MnRhSn (P6₃/mmc) by r²SCAN => ρ × λ (worst axis) 12.2 ×10⁻¹⁶ Ω m², current spin polarization 24 %
CaMgGe₂ (Pnma) by r²SCAN => ρ × λ (worst axis) 55.0 ×10⁻¹⁶ Ω m²
TiTa2Sn (P4/mmm) by r²SCAN => ρ × λ (worst axis) 14.3 ×10⁻¹⁶ Ω m²
Cu₂CrTi₃S₈ (R3̄m) by r²SCAN => ρ × λ (worst axis) 91.8 ×10⁻¹⁶ Ω m², current spin polarization 48 %
Ca₃Pd₉B₂As (P3̄m1) by r²SCAN => ρ × λ (worst axis) 60.7 ×10⁻¹⁶ Ω m²
Mg₉Pd₁₁Ga₄ (Cmmm) by r²SCAN => ρ × λ (worst axis) 17.9 ×10⁻¹⁶ Ω m²
Zr₂TiAg (P4/mmm) by r²SCAN => ρ × λ (worst axis) 28.2 ×10⁻¹⁶ Ω m²
MgPd₆Zn (P4/mmm) by r²SCAN => ρ × λ (worst axis) 8.51 ×10⁻¹⁶ Ω m²